{"compound": "4H-SiC", "space_group": "P63mc", "system": "interstitial H next to interstitial O, 4H polytype, charge 0, spin 1/2, about C1 symmetry, nucleus: C with 4 Si at 1.83 to 1.87 Å, 1.83 Å from the atom with the most spin", "method": "HSE06", "remark": "this charge is never the stable one", "isotropic ¹³C hyperfine coupling constant [MHz]": 34.7, "axial component b of the carbon-13 hyperfine tensor (A∥ = a + 2b) [MHz]": 0.61, "net unpaired spin inside the atomic Voronoi polyhedron [electrons]": 0.027, "local s-channel spin population (PAW-sphere projection) [electrons]": 0.004, "p contribution to the site's PAW-sphere spin magnetisation [electrons]": -0.001}
{"compound": "diamond (carbon)", "system": "nearest-neighbor V_C–N_C pair, charge -1, spin 1, about C3v symmetry, nucleus: C with 4 C at 1.54 to 1.56 Å, 2.45 Å from the atom with the most spin, mean of 6 alike", "method": "r2SCAN on HSE06 geometries", "remark": "in a test radical the isotropic part was over 25% off the all-electron value", "isotropic ¹³C hyperfine coupling constant [MHz]": 16.1, "axial component b of the carbon-13 hyperfine tensor (A∥ = a + 2b) [MHz]": 2.01}